Calculated properties

Task: estimate the HSE06 result for tetragonal La2Y2Sb3Bi (I4/mmm) (remark: doubtful: it includes the strain energy of another functional's geometry).
Answer: mixing enthalpy with respect to I4/mmm La4Sb3Bi and I4/mmm Y4Sb3Bi 36.60 meV atom⁻¹